tetragonal P42/nmc Hf0.5Zr0.5O2 with Sc substituting 12.5% of the cation sites and charge-compensating vacancies on 3.12% of the O sites (clamped to the polar phase's (001) plane at -2% biaxial strain, in its own lowest orientation, one quasi-random Hf14Zr14Sc4O62 cell) was studied in r2SCAN+rVV10 (remark: this method missed its lab check), where its ⟨ε^S⟩, static relative permittivity equals 38.3, its out-of-plane static permittivity at constant strain, with the four-fold axis perpendicular to the film equals 19.7, its lowest eigenvalue of the clamped static dielectric tensor equals 19.7, its intermediate principal value of the clamped static dielectric tensor equals 41.0 and its ε_max^S (static, largest principal value) equals 54.1.

Within ωB97X-D3(BJ), gaseous WCl5(NEtMe)⁺ (doublet, cation of: pentachloro(ethylmethylamido)tungsten) (remark: the ion is at best metastable) is found to have an E_ZPE of 3.229 eV.

Within PBEsol on r2SCAN+rVV10 geometries, a short-circuited RuAl(110)/Hf0.5Zr0.5O2(001)/RuAl(110) capacitor with a ferroelectric Pca2_1 film (8 cation planes thick, ordered alloy, CsCl-type RuAl strained to fit the film, abrupt single-domain model, polarization counted from cubic fluorite, polarized from bottom to top, with one O vacancy in the outermost layer at the bottom interface, one per 79 Å², neutral cell) (remark: not checked against measurements) is found to have a ΔE_vac (ref. O2, 0 K, uncorrected) of 3.64 eV.

Within RPBE on rescaled r2SCAN geometries, H bound to the Ir vacancy in IrAl (Pm-3m, cubic) (H next to 1 Ir and 4 Al) (remark: not checked against measurements; the real crystal is probably full of vacancies, unlike this ideal one) is found to have an interstitial H–vacancy binding energy without zero-point correction (positive = attractive) of 0.82 eV and a zero-point-corrected vacancy binding energy E_bind of interstitial H (ZPE from r2SCAN, positive when binding is favorable) of 0.80 eV.

An O vacancy holding two H (charge +1; as two H on metals; the missing O was bonded to 1 In and 3 Zn; nearest metals Zn at 1.7 Å, In at 1.9 Å, Zn at 2.2 Å, Zn at 2.7 Å and In at 3.2 Å) in amorphous In-Zn oxide (In:Zn = 1:2) was studied in LAK on r2SCAN geometries (remark: not checked against measurements; a learned potential made the glass; this form is never the stable one in HSE06), where its root-mean-square width of the entire electron spin resonance spectrum arising from indium, gallium and hydrogen hyperfine interactions equals 21.7 mT, its overall ESR hyperfine broadening from In, Ga and H nuclei (standard deviation σ, single dominant nucleus excluded) equals 12.1 mT and its effective fraction of the ~160-atom cell over which the spin is delocalised (participation ratio) equals 0.079.

Within harmonic transition-state theory on RPBE//rev-vdW-DF2, SiI(CH3)3(ads) → Si(CH3)3(ads) + I(ads) on the Mo(110) surface is found to have a log10(kf/s⁻¹) at 200 °C of 9.1, a log10(kf/s⁻¹) at 300 °C of 9.7, a log10(kf/s⁻¹) at 400 °C of 10.1, a log10 of the reverse reaction rate per site in s⁻¹ at unit coverages and 300 °C of -0.6 and a common logarithm of the reaction probability per molecule striking the surface from the gas at 300 °C of -5.8.

the reaction Ti(CH3CH(CH3)O)2(NH3)* → Ti(CH3CH(CH3)O)2* + NH3* on N/Ti-terminated TiN(100) was studied in rev-vdW-DF2 (remark: this method puts whole depositions too far uphill), where its ΔEr (each adsorbed species calculated separately) equals -0.01 eV.

As_N in aluminum nitride (AlN) (charge +3, spin 1/2, about C1 symmetry, nucleus: N with 4 Al at 1.83 to 1.92 Å, 3.19 Å from the atom with the most spin, mean of 2 alike) was studied in r2SCAN on HSE06 geometries, where its ¹⁴N NQCC equals 0.37 MHz and its spin-up minus spin-down electron count in the atom's Voronoi cell equals 0.083 electrons.

Within detailed balance with unit sticking on rev-vdW-DF2, CH3* on Al-terminated Al3Ta(110) (remark: this method missed its lab check on binding energies) is found to have a log10 of the desorption rate constant in s⁻¹ at 200 °C of -6.2, a log10 of the desorption rate constant in s⁻¹ at 300 °C of -2.5 and a log10 of the desorption rate constant in s⁻¹ at 400 °C of 0.1.

Within optB88-vdW//rev-vdW-DF2, the reaction Al(Me-amd)(C2H5)* → Al(Me-amd)* + C2H5* on Al-terminated θ-CuAl2(001) (Me-amd: N,N'-dimethylacetamidinate) (remark: the same calculation in rev-vdW-DF2 missed its lab check) is found to have an Ea from the adsorbed reactant of 0.86 eV.

H at an interstitial site in low-density amorphous InGaZnO4, ρ = 5.24 g cm⁻³ (charge -1, with H bonded to In at 1.73 Å, and 2.83 Å from the nearest O) was studied in r²SCAN (remark: a learned potential made the glass; this method's wavenumbers just missed their lab check), where its largest harmonic wavenumber of the hydrogen vibrations equals 1736 cm-1 and its H Bader charge equals -0.33 e.

Within GGA-PBEsol, As substituting for Si at the coincidence interface of C54 TiSi2(001) with Si-terminated 3C-SiC(111) (one solute atom per 0.59 nm², matched at 3:7 surface cells, rotated by 10.7°, SiC strained by 1.6% and 1%, with a the shortest axis and c the longest) (remark: not checked against measurements; an idealized interface, with no sites tried inside the SiC) is found to have a minimum segregation energy over all sites, relative to a substitutional site in bulk TiSi2 (negative if bound) of 0.00 eV.

Within PBE0-D3(BJ), gaseous HfF4(PH3) is found to have a dipole moment μ of 4.41 D, a HOMO level of -9.24 eV, a theoretical H-L gap of 8.52 eV, a zero-point vibrational correction of 90.2 kJ mol⁻¹, a standard entropy S° at 298 K of 414 J/(mol K) and a harmonic wavenumber of the most intense infrared absorption of 632 cm-1.

An O atom (in C4H10AlO4; bonded to H and O) of the adsorbed product of the step O-AlMe(OiPr)* + O3 → O-AlMe(OCMe2-OOOH)* (earlier: AlMe2(OiPr) monomer binds at O-H and loses Me as CH4) on α-cristobalite SiO2 (101) with silanol number αOH = 4.9 nm⁻² (single silanols) (coverage 0.61 per nm²) was studied in r2SCAN ΔSCF on r2SCAN+rVV10 geometries (remark: not checked against measurements; the product may have lower forms), where its initial-state part of the O 1s XPS chemical shift relative to oxygen bonded to one neighboring oxygen in O3 vapor equals -1.31 eV.

An O atom (bonded to 1 In, 1 Ga and 1 Zn; 3.93 Å from the defect) at interstitial H (charge +1; as a hydroxyl; nearest metals Zn at 2.5 Å, Ga at 2.5 Å, In at 2.6 Å, Ga at 2.7 Å and In at 2.8 Å) in amorphous In-Ga-Zn-O (In:Ga:Zn = 2:1:1) was studied in r²SCAN (remark: not checked against measurements; a learned potential made the glass; without the cell's charged background, about 0.2 eV higher per unit of positive charge; with the core hole its sign may differ), where its O 1s binding energy shift without final-state effects, relative to the O average in the defect-free film equals -0.16 eV and its initial-state O 1s core-level shift (CLS) from the same atom's binding energy in the pristine structure equals 0.05 eV.

HfO2:V,N (P21/c monoclinic) with 6.25% cation-site V and 3.12% anion-site N (stress-free, one quasi-random Hf30V2O62N2 cell) was studied in r2SCAN+rVV10 (remark: not checked against measurements), where its Hill average of the bulk modulus, KH equals 189 GPa and its shear modulus (Voigt–Reuss–Hill average) equals 98 GPa.

Within ωB97M-V/SMD//B3LYP-D4, the aqueous-phase reaction of HF with Si(SiH3)3-SiH3 (Si cluster model) that breaks the Si-Si bond (3 further explicit waters, etchant at 1 mol/L, an alternative to the lowest path found, direct path with no adduct) (remark: this method missed its lab check) is found to have an effective activation Gibbs energy at 25 °C (maximum rise above the lowest preceding minimum, reactants included) of 148.6 kJ mol⁻¹.

w-Al0.75Sc0.25N with 8.33% As on the anion sublattice (stress-free, one quasi-random Al36Sc12N44As4 cell) was studied in r²SCAN (remark: not checked against measurements), where its a lattice parameter equals 3.303 angstrom and its c-axis lattice parameter equals 5.064 angstrom.

Within r2SCAN molecular dynamics, a primary Si recoil in silicon carbide (SiC) (P63mc, hexagonal) (4H polytype, on one of the polytype's inequivalent sites, bonded to 4 C, 192-atom cell at 0 K, kicked about 3° off the line of one of its bonds, towards that neighbour, 3° from pointing at a bonded neighbour, 109° from the c axis, on a line that passes 0.1 Å from the C atom 1.9 Å ahead, one trajectory after a recoil of 22.6 eV) is found to have a time of maximum potential energy of 47.5 fs, a displacement of the primary knock-on atom from its lattice site at maximum potential energy of 0.80 angstrom, a d_min(C–C) reached in the cell of 1.25 angstrom, a C–Si distance of closest approach in the simulation cell of 1.31 angstrom and a d_min(Si–Si) reached in the cell of 2.19 angstrom.

Within r2SCAN-D4/SMD//B3LYP-D4, Si–O bond cleavage in the borosilicate glass cluster model Si(OH)3–OB(OH)3⁻ by aqueous HF2⁻ (3 further explicit waters, etchant at 1 mol/L, an alternative to the lowest path found, associative path) (remark: this method missed its lab check; continuum solvation is poor at so high a charge) is found to have an effective activation Gibbs energy at 25 °C (maximum rise above the lowest preceding minimum, reactants included) of 61.5 kJ mol⁻¹.

a free-standing (110) film of 8 cation layers cut from polar orthorhombic (Pca21) Hf0.5Zr0.5O2 (polar axis c, Hf and Zr in alternate planes, 1×2 cell, bare) was studied in r2SCAN+rVV10 (remark: not checked against measurements), where its ratio of mid-film to bulk polar displacement along the bulk polar direction equals 97 %, its abs. IP polar displacement, cations vs. anions, film center equals 0.281 angstrom and its out-of-plane polar displacement of cations relative to anions at the film centre (magnitude) equals 0.000 angstrom.

An H atom (neighbours In at 2.20 Å (which has 6 O); nearest O at 2.30 and 2.39 Å) with the most spin in its sphere at interstitial H (charge 0; as H on metal; nearest metals In at 2.2 Å, In at 2.6 Å, Ga at 2.6 Å, In at 2.7 Å and In at 3.0 Å) in amorphous In-Ga-Zn-O (In:Ga:Zn = 4:1:1) was studied in r²SCAN (remark: a learned potential made the glass; the structure isn't a minimum in HSE06; this form is never the stable one in HSE06), where its atomic s spin population ρs in the PAW sphere equals 0.294 electrons.

Within B2GP-PLYP-D3(BJ)//ωB97X-D3(BJ), the gas-phase dissociative ionization e⁻ + ZnCl(OH) → Zn(OH)⁺ + Cl + 2 e⁻ (remark: not checked against measurements) is found to have a minimum energy thermochemically required for the reaction at 0 K of 13.06 eV.

N_i in nickel monosilicide (NiSi) (Pnma, orthorhombic) (under 1 bar each of NH3 and H2, if no compound forms) was studied in PBEsol on rescaled r2SCAN geometries (remark: not checked against measurements), where its log10 of the equilibrium concentration of dissolved N in atoms per host atom at 100 °C equals -35.2, its log10 of the equilibrium concentration of dissolved N in atoms per host atom at 400 °C equals -19.1 and its log10 of the equilibrium concentration of dissolved N in atoms per host atom at 800 °C equals -11.5.

Within optB88-vdW//r2SCAN+rVV10, the reaction AlMe3 → AlMe2* + Me* (AlMe3 = trimethylaluminium) at a full inhibitor layer of butanethiol (bound by BuSH → C4H9S* + ½ H2; 5.7 per nm²), less one molecule per cell, on clean (0001) surface of ruthenium (1.57 nm² cell) (remark: not checked against measurements; the top may be a constrained point on the way into the layer) is found to have a transition-state energy relative to the separated reactants of -0.49 eV.

An O atom (bonded to 3 Ga; 2.96 Å from the defect) at interstitial H (charge -1; as a hydroxyl; nearest metals Ga at 2.4 Å, In at 2.5 Å, Ga at 3.0 Å, In at 3.3 Å and Ga at 3.3 Å) in amorphous In-Ga-Zn-O (In:Ga:Zn = 1:2:1) was studied in LAK on r2SCAN geometries (remark: such values missed their lab check; a learned potential made the glass; metals trap two of the electrons, and in HSE06 such forms are almost never as stable as charge +1; includes a lasting rearrangement of the glass), where its ¹⁷O quadrupole coupling C_Q (eQV_zz/h) equals 5.31 MHz.

SiH2Cl2* → SiHCl2* + H* on Si-terminated C54-TiSi2(111) with 10.3 Cl/nm² preadsorbed (1.36 nm² cell) was studied in optB88-vdW//rev-vdW-DF2 (remark: not checked against measurements; the surface itself rearranges; the layer rearranges into a lower form than its reference; an adsorbed state may be short-lived; the layer rearranges into a higher form than its reference, and a lower one may exist; the layer has a lower arrangement that the search missed; may include a further rebuilding of the surface), where its ΔEr (each adsorbed species calculated separately) equals -0.12 eV.

a single He atom on free-standing nanoporous graphene (one hexagon of six C atoms removed, 6 pore-edge atoms substituted by N) was studied in RPBE-D3(0) on r2SCAN+rVV10 geometries (remark: r2SCAN+rVV10 missed its lab check on the few such cases measured; partly strain, at r2SCAN+rVV10's lattice constant), where its ΔE (free gas → permeation TS) equals 0.080 eV and its through-plane migration barrier (physisorbed state → TS) equals 0.112 eV.

the gas-phase reaction HfF3Cl → HfF3 + Cl was studied in a collision-limit estimate on ωB97M(2)//PBE0-D3(BJ) (remark: not checked against measurements), where its log10 of an upper bound on the high-pressure rate constant in s⁻¹ at 200 °C equals -39.3, its log10 of an upper bound on the high-pressure rate constant in s⁻¹ at 300 °C equals -29.6 and its log10 of an upper bound on the high-pressure rate constant in s⁻¹ at 400 °C equals -22.8.

the transition state for formation of BBr2SiH3 and SiH3Br from BBr3 and Si2H6 by homogeneous vapor-phase silylation (singlet path) was studied in ωB97X-D3(BJ), where its breaking B–Br bond length equals 2.02 angstrom, its MBO of the breaking B–Br bond equals 1.02, its scissile Si–Si bond length equals 2.79 angstrom, its Mayer bond order for the silicon–silicon bond being cleaved equals 0.30, its incipient B–Si bond distance equals 2.13 angstrom and its Mayer bond order of the developing boron–silicon bond equals 0.71.

the adsorbed Ta(HBr)(NH2)Br species on the N-terminated (10-11) facet of ε-phase TaN was studied in optB88-vdW//rev-vdW-DF2 (remark: the same calculation in rev-vdW-DF2 missed its lab check), where its formation energy ΔEf with respect to solid tantalum and gaseous HBr, NH3 and H2 equals -3.90 eV.

Within PBEsol with a finer k-mesh on r2SCAN+rVV10 geometries, a shorted capacitor of polar (Pca21) Hf0.5Zr0.5O2 (001) on W(110) and under Mo(110) (8 cation planes thick, ordered alloy, bcc W and bcc Mo strained to fit the film, abrupt single-domain model, polarization counted from cubic fluorite, at the top electrode) (remark: the same calculation in r2SCAN+rVV10 missed its lab check; sensitive to the k-mesh; includes any change in the interface's bonding) is found to have an n-type SBH difference between polarization states (away from minus toward the electrode) of 0.24 eV.